Simulation summary

rev-vdW-DF2 on r2SCAN+rVV10 geometries predicts that a lone O2 molecule on pristine, unsupported monolayer InSe (remark: r2SCAN+rVV10 missed its lab check on the few such cases measured; the gas bonds to the opening on its way, and may stay there; the molecule can also react with the sheet; partly strain, at r2SCAN+rVV10's lattice constant) has a ΔE (free gas → permeation TS) of 2.44 eV and a ΔE‡ for passage through the sheet from the physisorption well of 2.52 eV.

HSE06-D3(BJ) on r2SCAN+rVV10 geometries predicts that one Ar atom on free-standing graphene with a divacancy rebuilt as three pentagons and three heptagons (remark: r2SCAN+rVV10 missed its lab check on the few such cases measured; bonds of the sheet break open; the path crosses beside the opening; partly strain, at r2SCAN+rVV10's lattice constant) has a ΔE (free gas → permeation TS) of 20.99 eV and a ΔE‡ for passage through the sheet from the physisorption well of 21.08 eV.